Simulation summary

Sn2SeS3 [C2] | HSE06 hybrid DFT (remark: doubtful: it includes the strain energy of another functional's geometry) | formation energy referenced to the I-42d phases of SnSe2 and SnS2: 1.489 meV/atom